With PBE, we obtain for Pd substituting for Pt (site 3 of 4) in NbMoPt4Si6 (Pm) (1 in 8) (remark: doubtful: it includes the strain energy of another functional's geometry) a substitutional energy of 0.35 eV.
Calculations on B substituting for Ge in β-Ge3N4 (P63/m) (1 in 12) with PET-OMat-S (machine-learned potential) yield a substitutional energy of 0.32 eV.